Computed values

Q: What does LAK with a full core hole on r²SCAN geometries give for an O atom (neighbours Ga at 1.82 Å (which has 3 O), Zn at 1.94 Å (4 O), In at 2.07 Å (5 O); 2.84 Å from the defect) at an O vacancy (charge 0; the missing O was bonded to 2 In and 1 Ga; nearest metals In at 1.7 Å, Ga at 1.7 Å, In at 1.8 Å, Zn at 3.4 Å and In at 3.8 Å) in reduced-density amorphous InGaZnO4 (ρ = 4.75 g cm⁻³) (remark: such values missed their lab check; a learned potential made the glass)?
A: The O K-edge XAS onset shift vs. the same atom in the defect-free structure is -0.53 eV and the shift in the center of gravity of the O K-edge absorption relative to the same atom without the defect is 0.15 eV.